{"formula": "amorphous indium gallium zinc oxide with an atomic ratio of In:Ga:Zn = 3:1:1", "case": "O atom (neighbours Ga at 1.91 Å (which has 3 O), Zn at 1.95 Å (4 O), In at 2.16 Å (6 O); 2.86 Å from the defect) at an O vacancy with one H 2.2 Å away (charge 0; as H on metal; the missing O was bonded to 2 In and 1 Ga; the metals nearest to the vacant site are In at 1.7 Å, Ga at 1.9 Å, In at 2.9 Å, Zn at 3.2 Å and In at 3.4 Å)", "xc": "LAK on r2SCAN geometries", "remark": "a learned potential made the glass; it may ionize in a larger cell; this form is never the stable one in HSE06", "s-like net spin within the atom's PAW radius [electrons]": 0.011, "p-orbital spin population in the atom's PAW sphere [electrons]": 0.081}
{"formula": "amorphous Si3N4 surface bearing 4.3 F nm⁻² and 4.3 NH nm⁻²", "case": "C atom (in C2H3O2; bonded to 3 H and C) of reacted acetic acid (split into C2H3O2 (on Si) and H (on N)), adsorbate coverage of 0.86 per nm²", "xc": "PBEsol ΔSCF on r2SCAN+rVV10 geometries", "remark": "not checked against measurements; one small patch, and a learned potential made the glass; the surface is metastable, as it has a lower form; other products may be lower", "chemical shift ΔEb of the carbon 1s binding energy relative to carbon bonded to 3 hydrogen atoms and to carbon in AcOH vapour [eV]": -0.93}
{"formula": "O-vacancy–S complex near the interface of HfO2 on SiO2 on Si(001)", "case": "d = 0.1 Å from interface 1 (upper Si(001)/a-SiO2 interface) into amorphous SiO2", "xc": "HISS", "remark": "one site in one model; includes a wider rearrangement of the stack; not checked against measurements", "energy gain on capture of a free S atom (positive if bound) without change of the charge state 0 [eV]": 3.77, "E_bind (isolated S atom reference, EF = E_VBM(Si), > 0 if bound) [eV]": 3.77, "dissociation energy to release a free S atom with the Fermi level at midgap of Si (positive if bound) [eV]": 3.77, "sulfur binding energy referenced to the free atom for a Fermi level at the silicon conduction band edge (positive when bound) [eV]": 3.77}
{"formula": "gaseous Ti(OEt)", "case": "name: ethoxotitanium", "xc": "binary-encounter-Bethe (BEB) theory on G0W0 levels//ωB97X-D3(BJ)", "remark": "not checked against measurements; a ground state's spin is unsure", "total electron-impact ionization cross section Q_ion(8 eV) [Å²]": 0.600, "total electron-impact ionization cross section Q_ion(10 eV) [Å²]": 1.39, "total electron-impact ionization cross section Q_ion(12 eV) [Å²]": 2.39, "total electron-impact ionization cross section Q_ion(15 eV) [Å²]": 3.93, "total electron-impact ionization cross section Q_ion(20 eV) [Å²]": 6.61, "total electron-impact ionization cross section Q_ion(30 eV) [Å²]": 10.1}
{"formula": "otherwise H-covered Si(001)-2×1", "case": "band of the bend of GeH bonded to Ge and two Si (2 modes per cell) at the reacting site after the step SnH4(g) → SnH3* + H* (at the two atoms of one dimer (bare Ge and bare Ge)), 2.4 nm² cell", "xc": "DFT (PBEsol)", "remark": "not checked against measurements; the product may have lower forms", "out-of-plane IR intensity per cell [km/mol]": 0.6}
{"formula": "Pt-for-Zr substitution in amorphous Ni50Zr50", "case": "sample mean, one value per site", "xc": "RPBE on r2SCAN geometries", "remark": "not checked against measurements; a learned potential made the glass; only 2 sites gave a value", "formation energy of the substitutional atom, bulk Pt and Zr references [eV]": -1.15}
{"formula": "the aqueous cleavage of the B-O bond of B(OH)2-OSi(OH)3 (a cluster model of borosilicate glass) by F⁻", "case": "4 further explicit waters, etchant at 1 mol/L, associative path", "xc": "ωB97M-V/SMD//B3LYP-D4", "remark": "this method missed its lab check", "G_rel of the reactant complex (RC) at 25 °C, with the infinitely separated reactants set to zero [kJ mol⁻¹]": 7.1, "G(TS1) − G(separated reactants) for B–F formation at 25 °C [kJ mol⁻¹]": 15.7, "G_rel of the intermediate (adduct, 25 °C, separated reactants as reference) [kJ mol⁻¹]": -11.5, "Gibbs energy of the B–O cleavage transition state (TS2) at 25 °C measured from the reactants at infinite separation [kJ mol⁻¹]": 52.1, "Gibbs energy ΔG of the post-reactive complex relative to the reactants at infinite separation (25 °C) [kJ mol⁻¹]": 1.1}
{"formula": "the reaction Ta(NH3)Cp(CO)3* → Ta(NH3)Cp(CO)2* + CO* on N-terminated ε-TaN(10-11)", "xc": "harmonic transition-state theory on r2SCAN+rVV10//rev-vdW-DF2", "remark": "the same calculation in rev-vdW-DF2 missed its lab check on barriers; the barrier may be too low, as DFT didn't follow the whole path", "decadic logarithm of the forward rate coefficient in s⁻¹ at 200 °C": 7.1, "decadic logarithm of the forward rate coefficient in s⁻¹ at 300 °C": 8.1, "decadic logarithm of the forward rate coefficient in s⁻¹ at 400 °C": 8.7}
{"formula": "amorphous indium gallium zinc oxide with an atomic ratio of In:Ga:Zn = 5:1:6", "case": "O atom (bonded to 1 In and 3 Zn; 2.51 Å from the defect) at an O vacancy with one H 2.5 Å away (charge -1; as H on metal; the missing O was bonded to 2 In and 2 Zn; the metals nearest to the vacant site are In at 1.6 Å, In at 1.9 Å, In at 2.5 Å, Zn at 2.5 Å and Zn at 2.8 Å)", "xc": "LAK on r2SCAN geometries", "remark": "such values missed their lab check; a learned potential made the glass; it may ionize in a larger cell; metals trap two of the electrons, and in HSE06 such forms are almost never as stable as charge +1; includes a lasting rearrangement of the glass", "C_Q(¹⁷O) [MHz]": 2.17}
{"formula": "free-standing ZrO2 slab (parent phase: antipolar orthorhombic Pbca, orientation: (001), cation layers: 6)", "case": "indexing cell 10.1 Å × 5.3 Å × 5.1 Å, O-to-NH substitution density of 2 per 53 Å² per side", "xc": "r2SCAN+rVV10", "remark": "not checked against measurements; sensitive to the arrangement of H; the k-mesh can miss a band edge", "EA (bulk band edge, mean of both faces) [eV]": 2.72}
{"formula": "missing O atom with H added, near the boundary of amorphous Al2O3 on amorphous SiO2", "case": "distance from interface 1 into the amorphous Al2O3: 2.6 Å", "xc": "HSE06 hybrid DFT", "remark": "one site in one model", "net spin moment of the cell at charge 0 [Bohr magnetons]": 1, "H–Al bond length, the shortest bond of the H atom, in charge state 0 [Å]": 1.602, "net atomic charge on the H atom from IAO population analysis, charge state 0 [e]": -0.23, "largest local magnetic moment by Hirshfeld analysis, on Al, charge state 0 [Bohr magnetons]": 0.54}
{"formula": "amorphous In-Zn-O with In:Zn = 2:1", "case": "O atom (of a hydroxyl; neighbours Zn at 2.06 Å (which has 4 O), In at 2.23 Å (6 O), In at 2.31 Å (6 O); H at 0.980 Å; 0.98 Å from the defect) at interstitial H (charge +1; as a hydroxyl; nearest metals In at 2.6 Å, Zn at 2.6 Å, In at 2.7 Å, In at 3.1 Å and In at 3.2 Å), convolved with a 1 eV broadening function, energies calibrated on the observed peak of ZnO", "xc": "r2SCAN with a full core hole", "remark": "such values missed their lab check; a learned potential made the glass; includes a lasting rearrangement of the glass", "O K-edge absorption onset at a cross section of 0.25 Mb [eV]": 533.48, "absorption-weighted mean photon energy ⟨E⟩ at the O K edge from 528 to 548 eV [eV]": 539.39, "X-ray energy at which the O K-edge absorption has its only peak [eV]": 538.0}
{"formula": "zinc-blende AlAs", "sg": "F-43m", "case": "Ti on Al's site, net spin 1 μB at charge 0 and 2 μB at charge -1", "xc": "HSE06 hybrid DFT", "remark": "such values missed their lab check", "luminescence band width at 0 K for capture of an electron by the defect with charge 0 [eV]": 0.15, "emission FWHM at 0 K for hole capture in charge state -1 [eV]": 0.15}
{"formula": "zero-bias MIM junction of FE Hf0.5Zr0.5O2(111) (Pca2_1) with Ru(0001) on both sides", "case": "6 cation planes thick, ordered alloy, hcp Ru strained to fit the film, abrupt single-domain model, polarization counted from cubic fluorite, with Zn in place of all the outermost cations and 1 O removed for each outermost cation at its top interface", "xc": "RPBE on r2SCAN+rVV10 geometries", "remark": "not checked against measurements", "shift in the average of the top and bottom electron barriers on switching the polarization from down to up [eV]": -0.21, "ΔE (Pup state minus P_down state) [J/m^2]": -0.32}
{"formula": "reaction C6H6* → cyclo[CCHCHCHCHCH]* + H* on Ru/Si-terminated CsCl-type RuSi(110) precovered with 14.4 Si per nm²", "case": "slab cell with a surface area of 0.97 nm²", "xc": "rev-vdW-DF2", "remark": "this method missed its lab check on clean surfaces' barriers; the surface itself rearranges", "reverse activation energy relative to the separately adsorbed products [eV]": 1.40}
{"formula": "wurtzite gallium(III) nitride", "sg": "P63mc, hexagonal", "case": "indium dopant on a gallium site complexed with a manganese dopant on a gallium site, charge +2, spin 1, about C1 symmetry, nucleus: Ga with 4 N at 1.92 to 2.05 Å, 3.21 Å from the atom with the most spin", "xc": "PBEsol on HSE06 geometries", "⁶⁹Ga nuclear quadrupole coupling eQV_zz/h [MHz]": 29.9, "net spin within the atom's Voronoi cell [electrons]": 0.010}
{"formula": "InGaZnO4 (IGZO)", "sg": "P2/m, monoclinic", "case": "tungsten dopant on an indium site complexed with the oxygen self-interstitial, cation-ordered structure, In site coordinated by 6 O, average distance 2.19 Å, total magnetic moment 0 μB for q = +3 and 1 μB for q = +2, metastable configuration for q = +2", "xc": "DD-r2SCAN", "remark": "one charge is never the lowest (negative U)", "configuration coordinate displacement ΔQ for the +3/+2 transition [amu^½ Å]": 3.81, "largest single-atom relaxation between charge states +3 and +2 [Å]": 0.30}
{"formula": "amorphous indium gallium zinc oxide with an atomic ratio of In:Ga:Zn = 2:3:1", "case": "O atom (neighbours Ga at 1.88 Å (which has 5 O), Zn at 1.97 Å (4 O), Zn at 2.01 Å (4 O), Ga at 2.06 Å (5 O)), no defects, quench #5, broadening = 1 eV, energy calibrated to expt. ZnO peak", "xc": "LAK with a full core hole on r2SCAN geometries", "remark": "not checked against measurements; a learned potential made the glass", "O K-edge absorption cross section at the 1st of 4 peaks [Mb]": 1.31, "O K-edge absorption cross section at the 2nd of 4 peaks [Mb]": 0.86, "photoabsorption cross-section σ at the 3rd of 4 O K-edge peaks [Mb]": 0.60, "σ_peak (O K-edge, peak 4 of 4) [Mb]": 0.45}
{"formula": "protolytic elimination of HF from TiFI3 + HI to form TiI4 in the gas phase", "xc": "ωB97M-V//ωB97X-D3(BJ)", "remark": "this method missed its lab check on transition metals' reaction enthalpies", "enthalpy of reaction at 298 K [kJ mol⁻¹]": 40.7, "free enthalpy of reaction ΔrG at 100 °C and 1 bar [kJ mol⁻¹]": 50.0, "free enthalpy of reaction ΔrG at 200 °C and 1 bar [kJ mol⁻¹]": 53.1, "free enthalpy of reaction ΔrG at 300 °C and 1 bar [kJ mol⁻¹]": 56.3, "free enthalpy of reaction ΔrG at 400 °C and 1 bar [kJ mol⁻¹]": 59.6}
{"formula": "amorphous In-Ga-O with In:Ga = 2:1", "case": "In atom (bonded to 5 O; 3.62 Å from the defect) at an O vacancy holding two H (charge 0; as two H on metals; the missing O was bonded to 2 In and 1 Ga; nearest metals Ga at 1.9 Å, In at 2.0 Å, In at 2.1 Å, In at 3.4 Å and In at 3.8 Å)", "xc": "r2SCAN meta-GGA", "remark": "not checked against measurements; a learned potential made the glass; the structure isn't a minimum in HSE06; includes a lasting rearrangement of the glass; with the core hole its sign may differ", "initial-state ΔBE(In 1s) vs. the In mean in the defect-free film [eV]": -0.08, "In 1s binding energy shift without final-state effects, relative to the same atom in the absence of the defect [eV]": -0.17}
{"formula": "GaAs (F-43m) with Pb on 6.25% of the Ga sites (1.4×10²¹ cm⁻³)", "case": "periodic array of neutral dopants, at the undoped r2SCAN lattice, no spin-orbit coupling", "xc": "LAK on r2SCAN geometries", "remark": "not checked against measurements; its carriers are neither clearly free nor bound", "conduction valley offset ΔEL from the band edge (undoped host) [eV]": 0.276}
{"formula": "AlFI2 adsorbate on Ni2Al3(10-11), Al-terminated", "xc": "rev-vdW-DF2", "remark": "this method missed its lab check on binding energies", "ΔG_ads (harmonic approximation, 200 °C, 10 Pa) [eV]": -1.45, "ΔG_ads (harmonic approximation, 300 °C, 10 Pa) [eV]": -1.19, "ΔG_ads (harmonic approximation, 400 °C, 10 Pa) [eV]": -0.93}
{"formula": "parallel bilayer of H-WTe2 on ZrS2 in AbC CaC stacking", "case": "stacking sequence read from the bottom up, capital letters denote anions, lattice-matched by strain", "xc": "rev-vdW-DF2", "remark": "not checked against measurements; rough, as the gap is nearly or fully closed", "electrostatic potential of the top vacuum region relative to the bottom one [mV]": 616.5}
{"formula": "Cl on O's site in amorphous In-Ga-Zn oxide (In:Ga:Zn = 1:1:2)", "case": "at an O site originally bonded to In at 2.04 Å, Zn at 2.07 Å, Zn at 2.10 Å, In at 2.17 Å, Fermi level at the conduction band minimum, against ½Cl2 and ½O2", "xc": "HSE06 (relaxed in HSE06)", "remark": "a learned potential made the glass; not checked against measurements; one site in one model; includes a lasting rearrangement of the glass", "formation energy at charge +1 [eV]": 0.51}